Computed values

## a 3-atom W cluster on bare IrO2(110), lowest heaped or upright form
r2SCAN+rVV10 results
remark: may include a change of the surface itself; the thin slab distorts
shortest intracluster W–W distance: 2.43 Å
closest contact with a surface O atom: 2.03 Å
cluster charge by Bader (QTAIM) partitioning: 2.99 e
Hirshfeld-partitioned net spin moment on the supported cluster: 1.7 μ_B
E_adh, frozen free-cluster reference (positive = bound): 13.24 eV